DFT results

Formula  Symmetry  System  Functional  Remark  Result
Pb2ZrTiO6  Pmm2  started as Pmm2  r²SCAN  -  formation energy -2.6 eV/atom
CdO  -  2D form  LDA  doubtful  work function 4.6 eV
Hf2TiVO8  P-42m  -  GGA-PBE  -  formation energy -3.1 eV/atom
Hf<sub>2</sub>ZrSiO<sub>8</sub>  Cm  pressure: 5 GPa  HSE06@PBE  -  calculated smallest direct gap 5.558 eV